With r²SCAN+rVV10, we obtain for a substrate-free Hf0.5Zr0.5O2 film with a thickness of 6 cation layers, cut parallel to the (100) plane of the polar Pca21 crystal (polar axis c, Hf and Zr in alternate planes, 1×2 cell, bare, doped with 1 Ti for Hf per 51 Å² cell, dopants in the middle layers) (remark: not checked against measurements; the doped film is only metastable) a dissolution energy of rutile TiO2 with displaced host cations forming monoclinic HfO2 of 0.021 eV per Ti.